Calculations on Nb₆AsPS₁₂ [Pm, #6] with DFT-r2SCAN (remark: doubtful: the cell and its end members may not have kept one structure) yield a Nb₃AsS₆–Nb₃PS₆ mixing energy (P21/m endmembers as reference) of 0.191 meV/atom.